Calculated properties

compound; symmetry; method; remark; result
AlFe2Ho; Pmma, no. 51; DFT (r2SCAN); 4f moments left out; "frozen-geometry energy gain of ferromagnetic over antiparallel order 3.7 meV per magnetic atom; change in the magnetic energy difference (antiparallel minus parallel) per 1% volume increase -0.43 meV per magnetic atom; ratio of local moment magnitudes in the ferromagnetic state to those in the antiferromagnetic state 1.01; (V_↑↑ − V_↑↓)/V_↑↓ -0.21 %"
Ni3Co3Fe; R3, no. 146; DFT (r2SCAN); -; "frozen-geometry energy gain of ferromagnetic over antiparallel order 131.3 meV per magnetic atom; change in the magnetic energy difference (antiparallel minus parallel) per 1% volume increase -0.60 meV per magnetic atom; (V_↑↑ − V_↑↓)/V_↑↓ -0.42 %; ratio of local moment magnitudes in the ferromagnetic state to those in the antiferromagnetic state 1.11"
FeHoB4; Pbam, no. 55; DFT (r2SCAN); 4f moments left out; "frozen-geometry energy gain of ferromagnetic over antiparallel order -3.1 meV per magnetic atom; change in the magnetic energy difference (antiparallel minus parallel) per 1% volume increase 0.77 meV per magnetic atom; ratio of local moment magnitudes in the ferromagnetic state to those in the antiferromagnetic state 1.01; (V_↑↑ − V_↑↓)/V_↑↓ 0.11 %"
CrCs2Se3; Cmcm, no. 63; DFT (r2SCAN); -; "frozen-geometry energy gain of ferromagnetic over antiparallel order 7.3 meV per magnetic atom; change in the magnetic energy difference (antiparallel minus parallel) per 1% volume increase -0.14 meV per magnetic atom; ratio of local moment magnitudes in the ferromagnetic state to those in the antiferromagnetic state 1.00; (V_↑↑ − V_↑↓)/V_↑↓ -0.05 %"
Al4Pt2Mn; R-3m, no. 166; DFT (r2SCAN); -; "frozen-geometry energy gain of ferromagnetic over antiparallel order -21.2 meV per magnetic atom; change in the magnetic energy difference (antiparallel minus parallel) per 1% volume increase 1.19 meV per magnetic atom; ratio of local moment magnitudes in the ferromagnetic state to those in the antiferromagnetic state 1.00; (V_↑↑ − V_↑↓)/V_↑↓ 0.12 %"